PBEsol predicts that Ga3V3N8 (P-6) (biaxially strained by +1% in the (0001) plane) has an a-axis lattice constant of 8.219 angstrom, a lattice parameter c of 3.113 angstrom, a volumetric mass density of 4.323 g/cm3, a nearest-neighbor distance averaged over all atoms of 1.796 angstrom, a shortest Ga–X distance (X in the first shell) of 1.845 angstrom and a longest center-to-vertex distance in the Ga coordination polyhedron of 2.002 angstrom.